{"compound": "ScRhPtSn", "space_group": "I-4m2, #119", "method": "PET-MAD-S 1.6 (machine-learned potential)", "G_Hill [GPa]": 45.54, "isotropic Young's modulus in the Voigt–Reuss–Hill (VRH) scheme [GPa]": 123.6, "single-crystal elastic constant C11 [GPa]": 194.7, "single-crystal elastic constant C12 [GPa]": 95.85, "single-crystal elastic constant C13 [GPa]": 136.9, "single-crystal elastic constant C33 [GPa]": 179.9}
{"compound": "CsK2CdF5", "space_group": "Immm, #71", "method": "SevenNet-l3i5 (machine-learned potential)", "G_Hill [GPa]": 14.67, "isotropic Young's modulus in the Voigt–Reuss–Hill (VRH) scheme [GPa]": 38.15, "ν_H": 0.301, "longitudinal sound speed in the polycrystalline material [km/s]": 3.708, "polycrystalline shear wave velocity [km/s]": 1.980, "Debye temperature derived from elastic moduli [K]": 240.1}
{"compound": "ScTaC2", "space_group": "Pmmn, #59", "method": "PET-MAD-S 1.6 (machine-learned potential)", "G_Hill [GPa]": 167.0, "isotropic Young's modulus in the Voigt–Reuss–Hill (VRH) scheme [GPa]": 396.6, "ν_H": 0.187}
{"compound": "BaSrSn3O8", "space_group": "Cm, #8", "method": "MACE-MPA-0 (machine-learned potential)", "G_Hill [GPa]": 37.28, "isotropic Young's modulus in the Voigt–Reuss–Hill (VRH) scheme [GPa]": 99.08, "highest Gamma-point phonon wavenumber of the calculated cell [1/cm]": 573.8, "E_mix (ref. Ba2Sn3O8 and Sr2Sn3O8, both C2/m) [meV atom⁻¹]": 8.223, "ν_H": 0.329, "longitudinal sound speed in the polycrystalline material [km/s]": 5.099}
{"compound": "Nb3VAu2", "space_group": "Amm2, #38", "method": "PET-OMat-S (machine-learned potential)", "G_Hill [GPa]": 46.62, "isotropic Young's modulus in the Voigt–Reuss–Hill (VRH) scheme [GPa]": 128.0, "highest Gamma-point phonon wavenumber of the calculated cell [1/cm]": 236.6, "E_mix (ref. Nb2Au and V2Au, both Fmmm) [meV atom⁻¹]": 16.68, "ν_H": 0.372, "longitudinal sound speed in the polycrystalline material [km/s]": 4.437}
{"compound": "PdNiSn", "space_group": "P2_1/m, #11", "method": "PET-OMat-S (machine-learned potential)", "G_Hill [GPa]": 40.16, "isotropic Young's modulus in the Voigt–Reuss–Hill (VRH) scheme [GPa]": 108.9, "ν_H": 0.356, "longitudinal sound speed in the polycrystalline material [km/s]": 4.276, "polycrystalline shear wave velocity [km/s]": 2.022, "Debye temperature derived from elastic moduli [K]": 268.9}
{"compound": "MgHf5Ir6", "space_group": "Immm, #71", "method": "PET-OMat-S (machine-learned potential)", "G_Hill [GPa]": 67.02, "isotropic Young's modulus in the Voigt–Reuss–Hill (VRH) scheme [GPa]": 179.6, "ν_H": 0.340, "longitudinal sound speed in the polycrystalline material [km/s]": 4.077, "polycrystalline shear wave velocity [km/s]": 2.007, "Debye temperature derived from elastic moduli [K]": 259.8}
{"compound": "LaPbSbO6", "space_group": "P312", "method": "PBEsol", "G_Hill [GPa]": 48.26, "isotropic Young's modulus in the Voigt–Reuss–Hill (VRH) scheme [GPa]": 128.3, "single-crystal elastic constant C11 [GPa]": 220.9, "single-crystal elastic constant C12 [GPa]": 122.2, "single-crystal elastic constant C13 [GPa]": 88.61}